Simulation summary

Compound  System  Method  Remark  Result
Si(111) with one F on each top Si atom  etch step (*Si)3SiF + HF(g) → (*Si)2SiF2 + *SiH (HF breaking the Si-Si back bond), 1.15 nm² surface cell  transition-state theory on rev-vdW-DF2//r²SCAN+rVV10  r2SCAN+rVV10 missed its lab check on barriers  common logarithm of the reaction frequency per free site in s⁻¹ at 25 °C, gas supplied at 1 Torr -20.7; common logarithm of the reaction frequency per free site in s⁻¹ at 250 °C, gas supplied at 1 Torr -10.5; common logarithm of the reaction frequency per free site in s⁻¹ at 600 °C, gas supplied at 1 Torr -5.0
α-cristobalite SiO2(101) with 4.9 single silanols per nm²  etch step (*O)3Si(OH) + H2O(g) → (*O)2Si(OH)2 + *OH (H2O breaking the Si-O back bond), 1.63 nm² cell  transition-state theory on rev-vdW-DF2//r²SCAN+rVV10  r2SCAN+rVV10 missed its lab check on barriers  common logarithm of the reaction frequency per free site in s⁻¹ at 25 °C, gas supplied at 1 Torr -14.3; common logarithm of the reaction frequency per free site in s⁻¹ at 250 °C, gas supplied at 1 Torr -7.5; common logarithm of the reaction frequency per free site in s⁻¹ at 600 °C, gas supplied at 1 Torr -3.8; log10 of the rate constant (s⁻¹) from the adsorbed state at 25 °C -13.7; log10 of the rate constant (s⁻¹) from the adsorbed state at 250 °C -2.6; log10 of the rate constant (s⁻¹) from the adsorbed state at 600 °C 3.3
Cl-covered Si(001)-2×1  reaction H2(g) + Cl* → H* + HCl(g) (exchange with a surface group; the two bonds swap partners) at a surface Ge atom next to Si, 2.36 nm² cell  transition-state theory on RPBE//r²SCAN+rVV10  not checked against measurements; other bonds change too  log10 of the number of barrier crossings per second per free site from the gas at 1 Torr, 400 °C -12.1; log10 of the number of barrier crossings per second per free site from the gas at 1 Torr, 600 °C -8.4; log10 of the number of barrier crossings per second per free site from the gas at 1 Torr, 800 °C -6.1; log10 of the number of barrier crossings per second per free site from the gas at 1 Torr, 1000 °C -4.4